Calculated properties

HSE06 run on wurtzite gallium nitride, nickel interstitial defect, charge +1, spin 1/2, about Cs symmetry, nucleus: Ga with 4 N at 1.93 to 1.95 Å, 3.84 Å from the atom with the most spin finished: ⁶⁹Ga quadrupolar coupling constant CQ = 8.00 MHz, asymmetry parameter η = 0.58, integrated spin magnetization in the atom's Voronoi volume = 0.001 electrons, s-orbital spin population in the atom's PAW sphere = -0.001 electrons, net p-electron spin within the atom's projector augmented-wave sphere = -0.002 electrons, integrated d spin density inside the atomic PAW sphere = 0.001 electrons